DFT results

r²SCAN+rVV10 predicts that a vacuum-separated ZrO2 (111) slab containing 3 cation planes and constructed from the non-centrosymmetric orthorhombic structure (space group Pca2_1) ([001] polar axis, 1×2 in-plane supercell, 1 extra O²⁻ on the positive surface and 1 missing from the negative surface per 92 Å²) (remark: not checked against measurements; the k-mesh can miss a band edge) has an ionisation energy (polarization's positive face) of 6.95 eV, an ionisation energy (polarization's negative face) of 6.83 eV, an electron affinity (polarization's positive face) of 2.83 eV, an electron affinity (polarization's negative face) of 2.71 eV and a calculated band gap (counting any surface states) of 4.12 eV.

r²SCAN+rVV10 gives a free-standing (100) film of 2 cation layers cut from polar orthorhombic (Pca21) Hf0.5Zr0.5O2 (polar axis c, Hf and Zr in alternate planes, bare, faces named by its polarization as cut) (remark: not checked against measurements; the film left that phase as it relaxed, and what it became depends on the search; the k-mesh can miss a band edge) an ionisation energy (polarization's positive face) of 7.58 eV, an ionisation energy (polarization's negative face) of 7.58 eV, an electron affinity (polarization's positive face) of 3.24 eV, an electron affinity (polarization's negative face) of 3.25 eV and a calculated band gap (counting any surface states) of 4.33 eV.

one-shot HSE06 on r²SCAN+rVV10 orbitals and geometries predicts that a vacuum-separated HfO2 (111) slab containing 5 cation planes and constructed from the non-centrosymmetric orthorhombic structure (space group Pca2_1) (polar c axis, F⁻ adsorption on the positive face and H⁺ adsorption on the negative face, 1 of each per 45 Å² surface cell) (remark: not checked against measurements; sensitive to the arrangement of H; the k-mesh can miss a band edge) has an ionisation energy (polarization's positive face) of 8.38 eV, an ionisation energy (polarization's negative face) of 6.95 eV, an electron affinity (polarization's positive face) of 2.49 eV, an electron affinity (polarization's negative face) of 1.06 eV and a calculated band gap (counting any surface states) of 5.89 eV.